{"formula": "Al2PCl", "sg": "P3m1", "xc": "rev-vdW-DF2", "volume [Å³ per atom]": 28.0}